Calculated properties

[r2SCAN+rVV10] Al₁₇.₆Si₁₁.₇Y₉.₈O₅₃.₆N₇.₃ glass (remark: a learned potential made the glass): electronic dielectric constant = 3.13, static dielectric constant = 10.4